Relaxed structures from a DFT study of C on O's site next to C on O's site in ZrO2 (P21/c); on the O site with 4 Zr at a mean 2.21 Å and the O site with 3 Zr at a mean 2.09 Å

They can include metastable forms, forms that only their symmetry keeps from distorting, and reference structures, such as a clean host or a free molecule. Many lattices were held, and may come from another functional. Learned potentials proposed many of the starting structures, and made any amorphous part.

A supercell with the defect (2 C, 94 O and 48 Zr atoms, charge -1, net moment 1 μB), relaxed in HSE06:
144
Lattice="-4.2917 -10.4497 -5.2508 4.2917 -10.4497 5.2508 -11.1685 5.2249 5.2802" pbc="T T T"
Zr -3.496 -10.297 -3.804
O -4.985 -9.134 -2.779
O -4.49 -6.588 -2.505
O -4.502 -11.8 -2.398
O -2.658 -9.569 -1.87
O -2.576 -14.759 -1.834
O -7.782 -9.525 -1.795
O -2.607 -4.363 -1.8
Zr -6.074 -10.656 -1.467
Zr -6.024 -5.409 -1.516
Zr -3.813 -8.08 -1.122
Zr -8.972 -8.038 -1.072
Zr -3.785 -13.306 -1.038
O -2.112 -17.375 -0.794
O -2.108 -12.163 -0.758
O -2.105 -6.972 -0.788
O -12.489 -6.92 -0.779
O -7.259 -6.92 -0.773
O -7.252 -12.16 -0.748
C -1.535 -1.805 -0.687
O -0.217 -19.517 -0.184
O -5.379 -14.411 -0.069
O -0.221 -14.389 -0.135
O -10.547 -9.169 -0.108
O -5.383 -9.168 -0.112
O -0.246 -9.213 -0.133
O -0.205 -4.122 -0.07
O -10.537 -3.962 -0.095
O -5.376 -3.948 -0.119
C -0.343 -1.318 -0.036
O -10.118 -6.495 0.14
O -4.922 -6.499 0.117
O -4.929 -11.717 0.188
O -3.033 -13.969 0.827
O -3.054 -8.757 0.789
O -8.207 -8.723 0.82
O -13.366 -3.548 0.797
O -8.205 -3.501 0.828
O -3.142 -3.492 0.866
Zr -1.333 -18.053 1.091
Zr -1.302 -12.859 1.134
Zr -6.488 -12.839 1.143
Zr -11.699 -7.622 1.101
Zr -6.493 -7.613 1.1
Zr -1.353 -7.63 1.117
Zr -11.671 -2.409 1.131
Zr -6.458 -2.403 1.091
Zr -1.431 -2.481 1.387
Zr 0.915 -15.442 1.529
Zr -9.406 -10.218 1.549
Zr 0.878 -10.227 1.486
Zr -9.412 -5.006 1.543
Zr -4.282 -5.031 1.527
Zr 0.917 -5.038 1.527
Zr -4.248 -15.46 1.567
Zr -4.227 -10.239 1.558
Zr -4.243 0.234 1.557
O -2.536 -16.569 1.845
O -12.926 -6.155 1.844
O -7.695 -6.117 1.835
O -2.533 -6.118 1.84
O -7.678 -0.88 1.828
O -2.513 -11.365 1.863
O -7.689 -11.34 1.865
O -2.615 -0.925 1.959
O -0.642 -14.354 2.483
O -5.812 -14.327 2.546
O -10.966 -9.095 2.516
O -5.805 -9.112 2.521
O -0.69 -9.115 2.502
O -10.981 -3.889 2.526
O -5.815 -3.896 2.509
O -5.817 1.348 2.519
O -0.615 -3.972 2.612
O -5.36 -6.579 2.737
O -5.363 -17.017 2.774
O -10.499 -11.758 2.767
O -5.357 -11.791 2.795
O -0.144 -11.787 2.759
O -10.554 -6.562 2.756
O -0.209 -6.591 2.766
O -10.511 -1.355 2.781
O -5.371 -1.349 2.756
O -8.627 -14.766 3.412
O -3.478 -14.776 3.446
O -8.644 -9.558 3.45
O -3.47 -9.568 3.443
O 1.631 -9.536 3.387
O -8.652 -4.355 3.444
O -3.467 -4.321 3.432
O -8.661 0.895 3.441
Zr -1.735 -10.691 3.74
Zr -12.127 -5.454 3.727
Zr -6.927 -5.449 3.728
Zr -6.947 -0.202 3.725
Zr -6.952 -15.901 3.751
Zr -12.06 -10.659 3.759
Zr -6.919 -10.66 3.756
Zr -1.77 -5.46 3.758
Zr -12.066 -0.262 3.776
Zr -9.795 -13.254 4.163
Zr -4.676 -13.283 4.188
Zr 0.731 -13.2 4.233
Zr -4.677 -8.07 4.162
Zr 0.469 -8.058 4.159
Zr -9.837 -8.045 4.164
Zr -9.841 -2.848 4.177
Zr -4.67 -2.828 4.152
Zr -9.962 2.404 4.175
O -8.102 -6.972 4.44
O -8.12 -1.721 4.449
O -8.107 -12.155 4.493
O -2.949 -12.169 4.479
O -2.969 -6.958 4.464
O -1.095 -9.174 5.14
O -6.229 -3.952 5.107
O -6.244 -9.177 5.155
O -5.775 -6.489 5.335
O -10.934 -11.679 5.4
O -5.795 -11.722 5.41
O -0.585 -11.698 5.383
O -10.941 -6.507 5.391
O -0.64 -6.497 5.395
O -10.93 -1.359 5.424
O -5.786 -1.253 5.378
O 1.248 -8.74 6.046
O -3.898 -3.496 6.042
O -9.073 -8.708 6.086
O -3.921 -8.724 6.064
O -9.067 -3.488 6.061
O -9.099 1.717 6.055
Zr -7.347 -2.361 6.33
Zr -7.352 -7.594 6.367
Zr -2.201 -7.627 6.364
Zr -5.072 -5.012 6.741
Zr -5.108 -10.228 6.812
O -8.528 -6.035 6.967
O -8.556 -11.363 7.112
O -3.362 -6.1 7.074
O -8.531 -0.892 7.099
O -6.589 -3.802 7.691
O -6.701 -9.103 7.788
O -6.154 -6.534 7.909
Zr -7.725 -5.252 8.812
